crystal; case; functional; remark; result
amorphous SiO2 with 4.1 OH groups/nm²; "C atom (in C9H24HfN3; bonded to 3 H and N; one of 3 alike) of the adsorbed product of the step O-H* + Hf(NEtMe)4 → O-Hf(NEtMe)3* + HNEtMe, coverage 0.69 per nm²"; HSE06 ΔSCF on r²SCAN+rVV10 geometries; "not checked against measurements; one small patch, and a learned potential made the glass; the surface is metastable, as it has a lower form; the product may have lower forms"; EB(C 1s) − EB(C 1s of C bonded to 3 H and one N in gaseous TEMAH) 0.39 eV
amorphous Al2O3 with 7.2 OH per nm²; "C atom (bonded to 3 H and Al; one of 2 alike) of intact adsorbed AlMe2Cl, coverage 0.90 per nm²"; PBEsol ΔSCF on r²SCAN+rVV10 geometries; "not checked against measurements; one small patch, and a learned potential made the glass; the surface is metastable, as it has a lower form; a bond of the surface opens"; chemical shift of the carbon 1s binding energy relative to carbon bound to 3 H and Al in vapour-phase dimethylaluminium chloride -1.48 eV
Si(100)-(2×1), with one H on each dimer atom; "C atom (in C5H13AlO; bonded to 3 H and C; one of 2 alike) of reacted AlMe2(OiPr) (inserted into a surface Si-Si bond), coverage 0.85 per nm²"; r²SCAN ΔSCF on r²SCAN+rVV10 geometries; "not checked against measurements; other products may be lower"; "C 1s CLS (zero at C attached to 3 H and C in gas-phase Me2AlOiPr) -0.37 eV; initial-state part of the C 1s shift (relative to C bonded to 3 H and C in gaseous AlMe2(OiPr)) 1.04 eV; final-state (screening) part of the C 1s shift (relative to C bonded to 3 H and C in gaseous AlMe2(OiPr)) -1.41 eV"
clean (111) surface of iridium; "C atom (bonded to H, 2 C and Co; one of 5 alike) of intact adsorbed CoCp(CO)2, coverage 0.98 per nm²"; r²SCAN ΔSCF on r²SCAN+rVV10 geometries; "not checked against measurements; partly dissociated, with a bond stretched by over 18%; at best metastable, as a reacted form is lower"; "core-level C 1s binding-energy shift (relative to C bonded to H, 2 C and Co in gaseous CoCp(CO)2, after adding the adsorbate-free surface's work function) -1.07 eV; initial-state part of the C 1s shift (relative to C bonded to H, 2 C and Co in gaseous CoCp(CO)2, after adding the adsorbate-free surface's work function) 1.13 eV; final-state (screening) part of the C 1s shift (relative to C bonded to H, 2 C and Co in gaseous CoCp(CO)2, after adding the adsorbate-free surface's work function) -2.20 eV"